Computed values

Crystal; System; Theory; Remark; Clamped-film piezoelectric coefficient d33,f along the film normal [pm/V]
wurtzite AlN with La on 16.7% of the cation sites; (0001) film at 0% biaxial strain, one quasi-random Al40La8N48 cell, single domain; DFT (PBEsol); the same calculation in r2SCAN+rVV10 missed its lab check; 4.65